First-principles data

3C-silicon carbide, Mn_Si, 3C polytype, charge 0, spin 3/2, about Cs symmetry, nucleus: Si with 4 C at 1.88 to 1.89 Å, 3.09 Å from the atom with the most spin, mean of 2 alike, the higher in isotropic coupling's size of 2 such by DD-PBE0 on HSE06 geometries => spin density integrated over the atom's Voronoi cell 0.012 electrons
breakup of the free Mn(SiH3)(CO)5⁻ ion into separated Mn(CO)5 and SiH3⁻ fragments by ωB97M-V//ωB97X-D3(BJ) (remark: not checked against measurements) => ΔE_diss(0 K) 1.84 eV
gas-phase reaction Hf(CH3O)3Cp + SiH(OSiH3)3 → Hf(Si(OSiH3)3)(CH3O)3 + CpH, second reactant: a molecular model of a hydride; surface modeled: silica by transition-state theory with Eckart tunneling on r2SCAN-D4//ωB97X-D3(BJ) (remark: not checked against measurements; another of the model's groups binds in the highest saddle, which may lie too low) => log10 rate constant (cm3 molecule-1 s-1, 100 °C, high-P limit) -49.3, log10 rate constant (cm3 molecule-1 s-1, 200 °C, high-P limit) -42.4, log10 rate constant (cm3 molecule-1 s-1, 300 °C, high-P limit) -37.9, log10 rate constant (cm3 molecule-1 s-1, 400 °C, high-P limit) -34.6
alpha-cristobalite SiO2 (101) surface carrying 4.9 × 10¹⁴ single silanols/cm², band of the Si-O stretch of O bonded to Hf and Si (mixed with the Hf-O stretch of O bonded to Hf and Si; one mode per cell) at the reacting site before the step O-HfCl3* + Me2NNH2 → O-HfCl2(NHNMe2)* + HCl (earlier: HfCl4 binds at O-H and loses Cl as HCl), cell covering 1.6 square nanometres by GGA-PBEsol (remark: such values missed their lab check in r2SCAN+rVV10) => harmonic vibrational wavenumber ν̃ 1010 cm^-1
amorphous Ga-Zn-O with Ga:Zn = 1:1, Ga atom (bonded to 5 O; to 4 O without the defect; 3.82 Å from the defect) at interstitial H (charge -1; as H on metal; nearest metals Zn at 1.6 Å, Zn at 2.2 Å, Zn at 2.4 Å, Zn at 2.8 Å and Ga at 2.8 Å) by HSE06 on r2SCAN geometries (remark: such values missed their lab check; a learned potential made the glass; usually not the lowest form at this charge; includes a lasting rearrangement of the glass; the sign means little, as η is near 1) => gallium-71 quadrupolar coupling C_Q -14.6 MHz
O vacancy transport along the (-101) twin in m-HfO2, defect charge 0 by DD-PBE0 (remark: the same calculation in r2SCAN missed its lab check; not relaxed in its magnetic state) => segregation energy referenced to the identical defect in bulk HfO2 (negative values favor segregation) -0.16 eV
vacancy on the Ga site near the interface of Al2O3 and GaN (0001), 3.4 Å inside GaN from interface 1, Al2O3/GaN on the (0001) Ga face by HSE (remark: one site in one model; shallow levels aren't counted; the defect moves or rebonds away from this site; includes a wider rearrangement of the stack) => preferred charge state in the p-type limit (Fermi level at the GaN VBM) 4 e, stable charge q at the GaN conduction-band edge Fermi level position -3 e
boron nitride in #216, Be_B-Be_B pair, charge -1, spin 1/2, about C2v symmetry, nucleus: B with 4 N at 1.49 to 1.58 Å, 1.49 Å from the atom with the most spin, mean of 2 alike by r2SCAN on HSE06 geometries => CQ(¹¹B) -0.71 MHz, spin density integrated over the atom's Voronoi cell -0.006 electrons
H atom in an interstitial position near the boundary between monoclinic ZrO2(001) and amorphous SiO2, depth of 0.1 Å in amorphous SiO2 from interface 1, 1 O neighbor(s) in charge state +1, 1 Si and 1 Zr neighbor(s) in charge state -1 by HISS (remark: one site in one model; the same calculation in HSE06 missed its lab check) => CTL (+1/-1) relative to the m-ZrO2 VBM 5.19 eV
a-Si2N2O (1.7 NH2 nm⁻², 3.4 OH nm⁻², 3.4 NH nm⁻²), etch step (*N)(*O)2SiF + H2O(g) → (*O)2SiF(OH) + *NH (H2O breaking the Si-N back bond), Si bound before reaction to one F (1.59 Å), two O (1.62 and 1.62 Å) and one N (1.70 Å), of which the 1.70 Å bond breaks, 1.18 nm² in-plane cell by transition-state theory on HSE06-D3(BJ)//r2SCAN+rVV10 (remark: r2SCAN+rVV10 missed its lab check on barriers; a lower path may exist; its edge-sharing tetrahedra may be unusually reactive; one patch of a glass that a learned potential made; one site of one small amorphous model; the path runs on past a lower adduct; the surface is metastable, as it has a lower form) => log10 of the reaction rate per free site in s⁻¹ from the gas phase at 1 Torr and 250 °C -6.4, log10 of the reaction rate per free site in s⁻¹ from the gas phase at 1 Torr and 600 °C -3.0, log10 of the rate constant in s⁻¹ for passage from the adsorbed state through the TS at 25 °C -14.4, log10 of the rate constant in s⁻¹ for passage from the adsorbed state through the TS at 250 °C -2.8, log10 of the rate constant in s⁻¹ for passage from the adsorbed state through the TS at 600 °C 3.3
pristine W(110) surface, reaction Et* + H* → C2H6 (ligand's removal by adsorbed hydrogen; following C2H6 → Et* + H*), cell cross-section 1.13 nm² parallel to the surface by transition-state theory on RPBE//r2SCAN+rVV10 (remark: not checked against measurements) => log10 of the rate constant in s⁻¹ at 100 °C -2.2, log10 of the rate constant in s⁻¹ at 200 °C 1.4, log10 of the rate constant in s⁻¹ at 300 °C 3.7, log10 of the rate constant in s⁻¹ at 400 °C 5.4
alpha-gallium nitride, Au_Ga, charge 0, spin 1, about Cs symmetry, nucleus: N with 3 Ga at 1.88 to 1.93 Å and 1 Au at 2.12 Å, 2.12 Å from the atom with the most spin, mean of 2 alike by HSE (remark: the ground state is unsure) => site-projected net spin of p character (PAW sphere) 0.111 electrons
Si replacing Ti at the Σ5 [001] tilt boundary with symmetric (210) boundary planes in NaCl-structure TiN, solute swapped for a Ti atom 1.0 Å from the plane of the boundary, one per 0.80 nm² of boundary area by r²SCAN (remark: not checked against measurements) => segregation energy from substitutional solution in the TiN bulk (negative when the solute is bound) -0.57 eV
titanium monosilicide in #62, Re diffusion by exchange with a vacancy, replacing titanium, paired with a titanium vacancy, with b < c < a by optB86b-vdW on r2SCAN geometries (remark: not checked against measurements; activation energies built on it missed their lab check) => energy barrier for migration parallel to [010] 3.41 eV, upper bound on the barrier to 3D long-range migration, Em 3.64 eV, maximum saddle-point energy of the dopant-moving jumps, with the lowest dopant–vacancy pair as zero 3.41 eV
a-Si3N4 with 4.3 NH2/nm² and 4.3 NH/nm², etch step (*N)2SiF2 + HF(g) + HF(g) → (*N)SiF3 + *NH + HF(g) (HF breaking the Si-N back bond, with a second HF as the proton's relay; once the site has reacted with 1 HF), central Si with r(Si–F) = 1.59, 1.60 Å and r(Si–N) = 1.71, 1.73 Å before reaction, scissile bond 1.71 Å, A_cell = 1.16 nm² by rev-vdW-DF2//r2SCAN+rVV10 (remark: r2SCAN+rVV10 missed its lab check on barriers; a higher saddle may lie on the way; a proton is already shared or passed in the adsorbed state; its edge-sharing tetrahedra may be unusually reactive; one patch of a glass that a learned potential made; one site of one small amorphous model; the surface is metastable, as it has a lower form) => ΔE‡ relative to the adsorbed reactants 1.17 eV
the gas-phase ligand exchange MoH(O)2F + SiH4 → MoH2(O)2 + SiH3F by transition-state theory with Eckart tunneling on r2SCAN-D4//ωB97X-D3(BJ) (remark: not checked against measurements) => log10 rate constant (cm3 molecule-1 s-1, 100 °C, high-P limit) -22.4, log10 rate constant (cm3 molecule-1 s-1, 200 °C, high-P limit) -20.5, log10 rate constant (cm3 molecule-1 s-1, 300 °C, high-P limit) -19.2, log10 rate constant (cm3 molecule-1 s-1, 400 °C, high-P limit) -18.3
diamond cubic Si in Fd-3m, Bi on Si's site next to Pt on Si's site, charge 0, spin 1/2, about Cs symmetry, nucleus: Si with 4 Si at 2.35 to 2.36 Å, 3.47 Å from the atom with the most spin by r2SCAN on HSE06 geometries (remark: the ground state is unsure; the isotropic part lacks core polarization) => ²⁹Si isotropic hf coupling (Axx + Ayy + Azz)/3 -21.9 MHz, ²⁹Si anisotropic hyperfine parameter b (with A∥ = a + 2b) -2.86 MHz
glassy Ga2O3, one triplet O2 molecule, lowest-energy solute site in one amorphous cell, centred 0.79 Å from the nearest atom of the solute-free host, minimum solute–host separation r(O–O) = 2.45 Å by r2SCAN on r2SCAN+rVV10 geometries (remark: not checked against measurements; a learned potential made the glass; bonds of the glass change; the search can miss sites where the gas takes an electron or reacts) => incorporation energy relative to the isolated gas species (negative if bound) 0.92 eV
interstitial O in amorphous In-Ga oxide (In:Ga = 1:1), at a site where it rests at charge 0 as a peroxide ion, with O bonded to Ga at 1.90 Å, In at 2.18 Å, In at 2.53 Å, and O bonded to In at 2.13 Å, In at 2.43 Å by HSE06 (relaxed in HSE06) (remark: a learned potential made the glass; not checked against measurements, and a related check on crystals missed; the RPA puts such levels lower in energy; one site in one model) => transition level (0/-2) below Ec 1.16 eV
OsAl in Pm-3m by RPBE on rescaled r2SCAN geometries (remark: not checked against measurements) => bulk ballistic G/A along [111] (T = 300 K) 1.35 ×10¹⁵ S/m²
amorphous Ga-Zn oxide (Ga:Zn = 5:1), Ga atom (bonded to 4 O; 3.28 Å from the defect) at an O vacancy (charge +2; the missing O was bonded to 2 Ga and 1 Zn; nearest metals Ga at 2.1 Å, Ga at 2.5 Å, Zn at 2.6 Å, Ga at 2.9 Å and Ga at 3.3 Å) by LAK on r2SCAN geometries (remark: such values missed their lab check; a learned potential made the glass; includes a lasting rearrangement of the glass) => gallium-71 quadrupolar coupling C_Q 18.2 MHz
nitrogen substituting for oxygen together with added fluorine near the amorphous SiO2/amorphous InGaZnO4 interface, 6.5 Å into the a-InGaZnO4 from interface 1 by HISS (remark: one site in one model; includes a wider rearrangement of the stack; its depth differs with its charge; not checked against measurements) => detachment energy of fluorine as a free atom, with the charge state staying at +1 4.23 eV, detachment energy of fluorine as a free atom, with the charge state staying at 0 3.27 eV
hafnon (hafnium silicate), B_Si-N_O pair, charge +3, spin 1/2, about C1 symmetry, nucleus: O with 1 N at 1.17 Å and 2 Hf at 2.43 to 2.59 Å, 1.17 Å from the atom with the most spin by HSE => isotropic hyperfine interaction with the oxygen-17 nucleus -11.4 MHz, ¹⁷O dipolar hyperfine coupling T (A∥ = a_iso + 2T) -45.2 MHz, ¹⁷O nuclear quadrupole coupling e²Qq/h 7.49 MHz, EFG asymmetry (Vxx − Vyy)/Vzz 0.09, spin density integrated over the atom's Voronoi cell 0.223 electrons, s-orbital spin population in the atom's PAW sphere 0.002 electrons
amorphous In-Ga oxide (In:Ga = 1:5), In atom (with a share of the trapped electrons; neighbours O at 2.10, 2.12, 2.15 and 2.24 Å; nearest metal Ga at 2.62 Å; 5.06 Å from the defect) at interstitial H (charge -1; as a hydroxyl; nearest metals In at 2.5 Å, Ga at 2.6 Å, Ga at 2.6 Å, In at 3.0 Å and Ga at 3.2 Å) by r²SCAN (remark: a learned potential made the glass; metals trap two of the electrons, and in HSE06 such forms are almost never as stable as charge +1) => s-electron gain inside the atomic sphere vs. the same atom with no defect 0.07
MgSe2Zn in #115, Pb_Zn, chemically ordered alloy by DD-RSH-CAM (remark: spin-orbit coupling matters here, and is left out) => double donor level (+2/+1) above Ev 1.02 eV, double donor level (+2/+1) below Ec 2.74 eV, donor level (+1/0) above Ev 1.53 eV, donor level (+1/0) below Ec 2.22 eV
the gas-phase protolysis Rh(hfac)(CO)2 + (CH3)2NNH2 → Rh(CH3N(CH3)NH)(CO)2 + Hhfac, Hhfac: hexafluoroacetylacetone (enol), hfac: hexafluoroacetylacetonate by transition-state theory with Eckart tunneling on ωB97M-V//ωB97X-D3(BJ) (remark: this method missed its lab check on rates; a lower saddle may exist; one step's saddle wasn't found in DFT) => log10 rate constant (cm3 molecule-1 s-1, 100 °C, high-P limit) -21.8, log10 rate constant (cm3 molecule-1 s-1, 200 °C, high-P limit) -20.6, log10 rate constant (cm3 molecule-1 s-1, 300 °C, high-P limit) -19.7, log10 rate constant (cm3 molecule-1 s-1, 400 °C, high-P limit) -19.1
HfZrO4 in Pc, F on O's site next to Ti on Hf's site, polar orthorhombic phase, Hf and Zr in alternate (001) planes, charge -1, spin 1, on the O site with 2 Hf and 1 Zr at a mean 2.11 Å, about C1 symmetry, nucleus: Hf with 7 O at 2.06 to 2.22 Å, 3.38 Å from the atom with the most spin by PBEsol on HSE06 geometries => spin density integrated over the atom's Voronoi cell 0.018 electrons
the reaction Sc(N(CH3)2)3* → Sc(N(CH3)2)2* + N(CH3)2* on Al/Sc-terminated Al3Sc(111) precovered with 5.4 C2H5 per nm², 2.03 nm² cell by rev-vdW-DF2 (remark: this method missed its lab check on clean surfaces' barriers; the layer rearranges into a higher form than its reference, and a lower one may exist; it binds differently on the clean surface) => TS energy shift, covered minus clean surface, gas-referenced 3.01 eV
Ge(100)-(2×1), with one H on each dimer atom, etch step (*Ge)2(*GeH)Ge(NH2) + HF(g) → (*Ge)2GeF(NH2) + *GeH2 (HF breaking the Ge-Ge dimer bond), 1.28 nm² cell by r2SCAN+rVV10 (remark: its k-points omit Γ, so the gap may be too wide) => E_HOMO (slab, before reaction, vs. vacuum) -4.74 eV, lowest unoccupied level of the slab relative to the vacuum level before reaction -3.35 eV
aluminum in #225, substitutional S solute on the Al site at a coherent (111) twin boundary by r2SCAN (VASP) => defect relaxation volume away from the fault, in the bulk-like region 6.0 Å3
C at the Σ9 (114)[1-10] symmetric tilt grain boundary in fcc Ir, interstitial, 3.19 solute atoms per nm² by r²SCAN (remark: a lower structure may exist) => min. C-Ir interatomic distance, d_min 1.97 Å, Bader charge of the C solute -0.55 e, grain boundary expansion relative to the clean boundary, measured along the boundary normal 0.16 Å
reaction AlH3(N(CH3)3)* → AlH3* + N(CH3)3* on Al/Ir-terminated IrAl(110) precovered with 2.9 CH2CHCH2 per nm², 1.02 nm² of surface per periodic cell by harmonic transition-state theory on RPBE//rev-vdW-DF2 (remark: the barrier may be far too high, as the path may not begin at the reactant's lowest pose; only an estimate, as no saddle converged; may be too fast, as any rise to the separated fragments isn't counted) => decadic logarithm of the reactive sticking coefficient at 300 °C in the absence of blocking by the layer 0.0